First-principles data

monoclinic ordered Bi2S2.5Te0.5 (space group #12)
functional: DFT (PBEsol)
bulk modulus B0: 22 GPa

rhombohedral ordered Mg0.5Hg0.5S (space group #160)
functional: HSE06 hybrid DFT
calculated smallest direct gap: 1.718 eV

orthorhombic Sr2MgBi2 (space group #36)
functional: DFT-LDA
directionally averaged hole effective mass (harmonic mean): 0.765 m0

rhombohedral Pb3SnS4 (space group #166), ε_biax = -1.2% in the (0001) plane
functional: r2SCAN meta-GGA
lattice parameter along the a axis: 4.146 Å
length of lattice vector c: 41.63 Å
mass density: 6.983 g/cm3
average nearest-neighbor distance: 2.946 Å
shortest S–X distance (X in the first shell): 2.908 Å
first-shell S bond distance (max.): 2.978 Å

trigonal MgLuNi2P2 (space group #164)
functional: PBEsol+DMFT
largest persistent d-electron local moment in the paramagnet: 0.042 Bohr magnetons
largest instantaneous d-electron local moment: 0.938 Bohr magnetons
mass enhancement m*/m: 1.165

CaTlSbBr2Cl4 (space group C2)
functional: DFT (PBEsol)
volume: 33.0 Å³ per atom

cubic AuCu4Pd (space group #216)
functional: r2SCAN meta-GGA
volume: 13.0 Å³ per atom

monoclinic Zn2Pb2AsP2Sb (space group #5)
functional: HSE06 hybrid DFT
volume: 26.8 Å³ per atom

Ca4N2HI (space group R-3m)
functional: r2SCAN+SOC
volume: 19.3 Å³ per atom

tetragonal ordered Mg0.5Zn0.5S (space group #122)
functional: HSE06 hybrid DFT
calculated VBM–CBM gap: 3.94 eV

rhombohedral Hg6S3Se2Te (space group #160)
functional: PBE0-1/3
remark: doubtful: the k-mesh, or the interpolation on it, may be too coarse
calculated smallest direct gap: 0.314 eV

Cu2ZnZrSe4 (space group I-42m), +3% shear strain between [001] and [100]
functional: r2SCAN meta-GGA
average nearest-neighbor distance: 2.442 Å
shortest Zr–X distance (X in the first shell): 2.556 Å
first-shell Zr bond distance (max.): 2.566 Å